{"compound": "WMo2Se4Te2", "space_group": "Cm", "system": "sheet, 2 layers", "method": "rev-vdW-DF2", "remark": "doubtful", "hole effective mass (harmonic mean over directions) [m_e]": 0.671}
{"compound": "BaRhAg₂In₄ (11-20)", "space_group": "R-3m, No. 166", "system": "9.2 Å thick film", "method": "r²SCAN", "E_vac − E_F [eV]": 3.66}
{"compound": "ScAs", "space_group": "P6₃/mmc, No. 194", "system": "neutral Sc vacancy, Sc-rich limit, 32-atom supercell", "method": "GGA-PBEsol", "energy of formation [eV]": 5.33}
{"compound": "ZnGaSnSb3", "space_group": "Imm2", "system": "(010) surface, 8.9 Å film", "method": "DFT-LDA", "remark": "doubtful: it includes the strain energy of another functional's geometry", "surface energy γ [J/m²]": 0.62}
{"compound": "RbZn₂BO₃Br₂", "space_group": "R32, No. 155", "system": "Se-on-Br substitution, site fraction 1/8", "method": "r²SCAN+D4", "net μ_spin per cell [μB]": 1, "maximum atom-resolved spin moment [μB]": 0.523}
{"compound": "Cs₄NiAs₂", "space_group": "R-3m, No. 166", "system": "neutral Cs vacancy (4-fold site), 28-atom simulation cell, with respect to the elemental phases", "method": "r²SCAN", "energy of formation [eV]": 1.75}
{"compound": "Sc₃BC₃ (110)", "space_group": "P4/mmm, No. 123", "system": "9.3 Å thick film", "method": "HSE", "remark": "doubtful: it includes the strain energy of another functional's geometry", "surface energy γ [J/m²]": 1.20}
{"compound": "CoPt₂Ni₃ (10-10)", "space_group": "P-3m1, No. 164", "system": "9.1 Å thick film", "method": "HSE", "remark": "doubtful: the run may have ended in a false, metastable or unconverged electronic or spin state", "maximum atom-resolved spin moment [μB]": 2.397}